With HISS, we obtain for the titanium–hydrogen complex (Ti_Al–H_i) in w-aluminum nitride (N↑ − N↓ equivalent to 1 μB at q = +1 and 0 μB at q = 0, higher-lying local minimum at q = 0) (remark: one charge is never the lowest (negative U); a lower electronic state was found; such values missed their lab check) a vertical optical emission energy, conduction band to defect, charge +1 before capture of 0.49 eV, a vertical photoionisation energy for electron release from charge state 0 of 2.12 eV, a vertical luminescence energy for valence-band hole capture, initial defect charge 0 of 4.50 eV and a Franck-Condon photoionization energy for hole release from charge +1 of 6.12 eV.
With LAK ΔSCF on r2SCAN geometries, we obtain for an Al atom (bonded to 5 O at 1.79 to 2.01 Å and 1 Cl at 2.49 Å; bonded to the added Cl; 3.5 Å into the amorphous Al2O3 from the electrode's outer plane) at interstitial Cl (2.2 Å into the amorphous Al2O3 from the electrode's outer plane) in a stack of Mo(110)/a-Al2O3/Mo(110) stack with 6.2 extra O atoms per nm² (remark: atoms' shifts narrowly missed their lab check; one small model of the interface; the stack has a lower, rebuilt form; includes a wider rearrangement of the stack; the oxide's binding energies are probably too high) an Al 2p BE (vs. E_F, calibrated to one measured line) of 75.44 eV.
With LAK on r2SCAN geometries, we obtain for an O atom (bonded to 1 In, 2 Ga and 1 Zn at 1.86 to 2.33 Å) in amorphous In-Ga-Zn oxide (In:Ga:Zn = 1:1:2) (defect-free, quenched sample 7) (remark: such values missed their lab check; a learned potential made the glass) a ¹⁷O quadrupolar coupling constant C_Q of 2.94 MHz.
Calculations on a Ga atom (bonded to 4 O; 3.82 Å from the defect) at an O vacancy (charge 0; the missing O was bonded to 2 In and 1 Ga; nearest metals Ga at 1.6 Å, In at 1.8 Å, In at 2.5 Å, In at 3.3 Å and In at 3.5 Å) in amorphous oxide with a metal composition of In:Ga:Zn = 4:1:1 with DFT (r2SCAN) (remark: such values missed their lab check; a learned potential made the glass; the sign means little, as η is near 1) yield a ⁷¹Ga NMR quadrupolar coupling parameter C_Q of 7.8 MHz and an asymmetry parameter η of the electric field gradient tensor of 0.97.
Calculations on the reaction Pt(CH3)2(Cp)* → Pt(CH3)2* + (Cp)* on Si-terminated PtSi(011) (axes b < a < c) with rev-vdW-DF2 (remark: this method missed its lab check; the barrier may be too low, as DFT didn't follow the whole path) yield a forward activation barrier from the adsorbed reactant of 0.25 eV.
With r2SCAN+rVV10, we obtain for wurtzite GaN with Be on 12.5% of the cation sites and Si on 12.5% of the cation sites (stress-free, one quasi-random Ga36Be6Si6N48 cell) an average Bader charge of Ga of 1.67 e.
Calculations on CH2OH(ads) → CH2(ads) + OH(ads) on ZrSi2(021) (Si termination, axis order c < a < b) with optB88-vdW//rev-vdW-DF2 (remark: not checked against measurements) yield a surface reaction energy ΔE, each adsorbate in its own cell of -1.28 eV.
Calculations on H_i near the Si3N4/GaN(1-100) interface (depth 0.0 Å in GaN from interface 2, N-bonded (1) at charge +1, Si-bonded (1) at charge -1) with HISS (remark: one site in one model; its depth differs with its charge; the same calculation in HSE06 missed its lab check) yield an E_t − E_v (+1/-1), GaN of 3.96 eV.
With r2SCAN-D4/SMD//B3LYP-D4 with no outer waters, we obtain for the aqueous conversion of [Hg(C6H5N3)(H2O)5]²⁺ (distorted octahedral, singlet, ligand bound by 1 ring N, protonated at ring N) to [Hg(C6H5N3)(H2O)3]²⁺ (seesaw, singlet, ligand bound by 1 ring N, protonated at ring N) (balanced by liquid water; ligand, in any protonation state: benzotriazole) (remark: not checked against measurements) a standard Gibbs energy change (ΔG°, 25 °C) of 3.1 kJ mol⁻¹.
With rev-vdW-DF2, we obtain for a bilayer of MoSiGeN4 (N-Si-N-Mo-N-Ge-N from the bottom) on WSi2N4 in AbBcBbA CaAbAaC stacking (stacking notation starts at the bottom, capitals mark anions, common in-plane lattice imposed on the layers) (remark: not checked against measurements) an E_VBM − E_vac (top side) of -5.975 eV and an energy of the conduction band bottom with the top-side vacuum level set to zero of -4.521 eV.
With DFT (r2SCAN), we obtain for interstitial indium diffusion in cubic yttrium oxide [Ia-3] (path: the lowest for long-range travel, charge +1) (remark: a rival form or path lies close; not checked against measurements) an activation energy for migration under hydrostatic strain, volume change -1.5% of 1.088 eV, an activation energy for migration under hydrostatic strain, volume change +1.5% of 0.956 eV, an E_m at -2% biaxial (001) in-plane strain, most favourable orientation of 0.971 eV, an E_m at +2% biaxial (001) in-plane strain, most favourable orientation of 0.762 eV, a minimum hopping barrier among orientations at ε = -1% under uniaxial stress σ ∥ [110] of 1.031 eV and a minimum hopping barrier among orientations at ε = +1% under uniaxial stress σ ∥ [110] of 1.016 eV.
Calculations on the ligand transfer F* + Si(CH3)4 → CH3* + SiF(CH3)3, which hands CH3 to a top Pb atom (originally bonded to 7 F) on β-PbF2(111) (1.35 nm² cell) with r2SCAN+rVV10 (remark: this method missed its lab check on barriers; a lower path may exist; a surface atom is also pulled from its site; may include a rearrangement of the surface) yield a reverse barrier height referenced to the adsorbed products of 1.14 eV.